the reaction HCl* → Cl* + H* on Ru/Si-terminated CsCl-type RuSi(110) precovered with 8.2 Cl per nm² (A = 0.97 nm²) was studied in rev-vdW-DF2 (remark: this method missed its lab check on clean surfaces' barriers; the surface itself rearranges; the layer rearranges into a higher form than its reference, and a lower one may exist; the layer rearranges into a lower form than its reference; the layer has a lower arrangement that the search missed; the search may have missed a lower arrangement of the layer), where its reverse activation barrier from the separately adsorbed products equals 0.34 eV. the decomposition of surface-bound N₂O to surface-bound NO and N on Mo(110) with 1.8 coadsorbed CH₂CHCHCH₂ per nm² (A = 1.12 nm²) was studied in optB88-vdW//rev-vdW-DF2 (remark: the same calculation in rev-vdW-DF2 missed its lab check on clean surfaces' barriers; the layer rearranges into a lower form than its reference; the layer has a lower arrangement that the search missed; the layer rearranges into a higher form than its reference, and a lower one may exist), where its reverse activation barrier from the separately adsorbed products equals 2.67 eV. Within rev-vdW-DF2, Ru(C₆H₆)(chd)* → Ru(cyclo[CCHCHCHCHCH])(chd)* + H* on the Ru(0001) surface carrying 7.5 adsorbed CO per nm² (1.59 nm² cell, chd: 1,3-cyclohexadiene) (remark: this method missed its lab check on clean surfaces' barriers; an adsorbate's ring lies on the surface, and has nearly left its metal) is found to have a reverse activation barrier from the separately adsorbed products of 2.59 eV.